First-principles data

Q: What does ωB97X-D3(BJ) give for the transition state of the gas-phase protolysis MoI4 + (CH3)3CNH2 → Mo((CH3)3CNH)I3 + HI (triplet path)?
A: The modulus of the imaginary frequency ω‡ is 975 1/cm, the Hirshfeld partial charge summed over the first reactant's atoms is -0.15 e and the net spin population (α − β) on the first reactant moiety is 1.94.

Q: What does ωB97X-D3(BJ) give for the transition state of the gas-phase silylation Rh(acac)(cod) + SiH2Cl2 → Rh(SiHCl2)(cod) + Hacac (singlet path, step 2 of 2; Hacac: acetylacetone (enol), acac: acetylacetonate, cod: 1,5-cyclooctadiene)?
A: The modulus of the imaginary frequency ω‡ is 116 1/cm, the d(Rh–H) of the additional bond between the reactants is 1.51 Å, the MBO of the extra Rh–H bond between the two reactants is 0.77 and the Hirshfeld partial charge summed over the first reactant's atoms is 0.16 e.

Task: estimate the ωB97X-D3(BJ) result for the transition state of the gas-phase ligand exchange NbH3Cp2 + AlCl3 → NbH3CpCl + AlCpCl2 (step 1 of 2 on the singlet surface).
Answer: modulus of the imaginary frequency ω‡ 88 1/cm and Hirshfeld partial charge summed over the first reactant's atoms 0.28 e

Q: What does ωB97X-D3(BJ) give for the transition state of the gas-phase oxidative addition CoCl2 + CH3CH2I → Co(C2H5)Cl2I (quartet path)?
A: The modulus of the imaginary frequency ω‡ is 118 1/cm, the Hirshfeld partial charge summed over the first reactant's atoms is -0.26 e and the net spin population (α − β) on the first reactant moiety is 3.02.

Task: estimate the ωB97X-D3(BJ) result for the gas-phase Ti(CH3)Cl3 + SiCl3 → Ti(CH3)Cl2 + SiCl4 abstraction transition state (doublet reaction channel).
Answer: modulus of the imaginary frequency ω‡ 99 1/cm, d(Ti–Si) of the additional bond between the reactants 2.72 Å, MBO of the extra Ti–Si bond between the two reactants 0.46, Hirshfeld partial charge summed over the first reactant's atoms -0.04 e and net spin population (α − β) on the first reactant moiety 0.57

Q: What does ωB97X-D3(BJ) give for the transition state of the gas-phase protolysis AlH(CH3CH(CH3)O)(CH3) + H2 → AlH2(CH3CH(CH3)O) + CH4 (along the singlet reaction coordinate)?
A: The modulus of the imaginary frequency ω‡ is 1453 1/cm, the d(Al–H) of the additional bond between the reactants is 1.66 Å, the MBO of the extra Al–H bond between the two reactants is 0.31 and the Hirshfeld partial charge summed over the first reactant's atoms is 0.02 e.

Q: What does ωB97X-D3(BJ) give for the transition state of the gas-phase protolysis TiF4 + HBr → TiBrF3 + HF (singlet path)?
A: The modulus of the imaginary frequency ω‡ is 584 1/cm and the Hirshfeld partial charge summed over the first reactant's atoms is -0.04 e.

Task: estimate the ωB97X-D3(BJ) result for the transition state for the gas-phase addition reaction RuOF4 + HBr → Ru(OH)BrF4 (S = 1 pathway) (remark: spin-contaminated).
Answer: modulus of the imaginary frequency ω‡ 987 1/cm, Hirshfeld partial charge summed over the first reactant's atoms -0.14 e and net spin population (α − β) on the first reactant moiety 2.00

Task: estimate the B3LYP-D4/C-PCM result for the second transition state of F⁻ attack on the TiO2 model cluster Ti(OH)3-OTi(OH)3 in aqueous solution (Ti–O cleavage pathway) (3 further explicit waters, etchant at 1 mol/L, a path on which the metal first binds the new group; at this point: Ti-O breaks).
Answer: modulus of the imaginary frequency ωi 41 1/cm

Q: What does ωB97X-D3(BJ) give for the transition state of the gas-phase oxidative addition Ir(Me-amd)(CO)2 + SiH2Cl2 → Ir(Me-amd)(SiH2Cl)Cl(CO)2 (singlet path; Me-amd: N,N'-dimethylacetamidinate)?
A: The modulus of the imaginary frequency ω‡ is 121 1/cm and the Hirshfeld partial charge summed over the first reactant's atoms is 0.20 e.

Q: What does ωB97X-D3(BJ) give for the saddle point for the gas-phase Al(CH3)(OH)2 + H2O → Al(OH)3 + CH4 protonolysis reaction (along the singlet reaction coordinate)?
A: The modulus of the imaginary frequency ω‡ is 1262 1/cm, the d(Al–H) of the additional bond between the reactants is 1.80 Å, the MBO of the extra Al–H bond between the two reactants is 0.14 and the Hirshfeld partial charge summed over the first reactant's atoms is -0.04 e.

Q: What does ωB97X-D3(BJ) give for the gas-phase transition state of IrCl(CO)3 + SiH3N(CH3)2 -> Ir(N(CH3)2)(CO)3 + SiH3Cl (ligand exchange) (along the singlet reaction coordinate)?
A: The modulus of the imaginary frequency ω‡ is 32 1/cm, the d(C–N) of the additional bond between the reactants is 3.90 Å, the MBO of the extra C–N bond between the two reactants is 0.12 and the Hirshfeld partial charge summed over the first reactant's atoms is 0.08 e.

Task: estimate the ωB97X-D3(BJ) result for the transition state of the gas-phase abstraction Co(acac)2 + Cl → Co(CH3C(O)CHC(CH2)O)(acac) + HCl (quintet path; acac: acetylacetonate).
Answer: modulus of the imaginary frequency ω‡ 1044 1/cm, d(C–Cl) of the additional bond between the reactants 2.83 Å, MBO of the extra C–Cl bond between the two reactants 0.13, Hirshfeld partial charge summed over the first reactant's atoms 0.19 e and net spin population (α − β) on the first reactant moiety 3.56

Q: What does B3LYP-D4/C-PCM give for the first transition state for Nb–O bond cleavage in NbO(OH)2-ONbO(OH)2 (Nb2O5 cluster model) by H3PO4 in water (3 further explicit waters, etchant at 1 mol/L, a path on which the metal first binds the new group; at this point: Nb-O forms)?
A: The modulus of the imaginary frequency ωi is 82 1/cm.

Q: What does ωB97X-D3(BJ) give for the transition state of the gas-phase protolysis MoI4 + HCOOH → Mo(HCOO)I3 + HI (triplet path)?
A: The modulus of the imaginary frequency ω‡ is 212 1/cm, the Hirshfeld partial charge summed over the first reactant's atoms is 0.13 e and the net spin population (α − β) on the first reactant moiety is 1.93.

Task: estimate the ωB97X-D3(BJ) result for the transition state of the gas-phase ligand exchange TiBr4 + TiCl4 → TiBr3Cl + TiBrCl3 (singlet path, step 1 of 2).
Answer: modulus of the imaginary frequency ω‡ 54 1/cm and Hirshfeld partial charge summed over the first reactant's atoms 0.03 e

Task: estimate the ωB97X-D3(BJ) result for the transition state of the gas-phase protolysis Al(CH3CH(CH3)O)(CH3)2 + CH3SH → Al(CH3S)(CH3)2 + CH3CH(CH3)OH (along the singlet reaction coordinate).
Answer: modulus of the imaginary frequency ω‡ 979 1/cm and Hirshfeld partial charge summed over the first reactant's atoms -0.10 e

Task: estimate the ωB97X-D3(BJ) result for the TS of the ligand exchange NbI5(g) + SiH(CH3)3(g) → NbHI4(g) + SiI(CH3)3(g) (along the singlet reaction coordinate).
Answer: modulus of the imaginary frequency ω‡ 152 1/cm, d(Nb–Si) of the additional bond between the reactants 3.45 Å, MBO of the extra Nb–Si bond between the two reactants 0.16 and Hirshfeld partial charge summed over the first reactant's atoms -0.06 e

Task: estimate the ωB97X-D3(BJ) result for the transition state of the gas-phase silylation MoH2Cp2 + Si2Cl6 → MoH(SiCl3)Cp2 + SiHCl3 (along the singlet reaction coordinate).
Answer: modulus of the imaginary frequency ω‡ 171 1/cm and Hirshfeld partial charge summed over the first reactant's atoms 0.63 e

Task: estimate the ωB97X-D3(BJ) result for the transition state of the gas-phase protolysis Sc(Me-amd)Cp2 + HCl → Sc(Me-amd)CpCl + CpH (singlet path; Me-amd: N,N'-dimethylacetamidinate).
Answer: modulus of the imaginary frequency ω‡ 944 1/cm and Hirshfeld partial charge summed over the first reactant's atoms 0.10 e